According to r2SCAN with HSE06 band edges, interstitial chromium (Cr_i) in cubic ordered Ga0.25Al0.75P in P-43m (ordered alloy) (remark: a lower state may be missing; a charge may not be stable; such peaks were too low in GaN) has a luminescence peak if a centre of charge +2 captures an electron radiatively of 1.93 eV.